First-principles data

1. LaFe2Si, (11-20) film, about 8 Å thick (on the ordered crystal's own axes): PBEsol unit cell dimension a 5.529 Å, lattice parameter b 7.005 Å, average nearest-neighbour interatomic distance 2.413 Å, thickness t measured between outermost atomic centres 6.404 Å
2. Nb₃Ru (No. 223), neutral vacant Nb site, 32-atom supercell, Ru-rich conditions: PET-OMat-S (machine-learned potential) defect formation enthalpy ΔHf 2.62 eV
3. CsBe₂I₅ (No. 5), Te substituting for I (site 1 of 3), on 1 of 20 sublattice sites: PBEsol cell spin magnetic moment 1 Bohr magnetons, largest single-site spin moment (m_max) 0.307 Bohr magnetons
4. PdAu4Ag3 (I4/mmm): BEEF-vdW (remark: doubtful: it includes the strain energy of another functional's geometry) heat of formation -0.06 eV per atom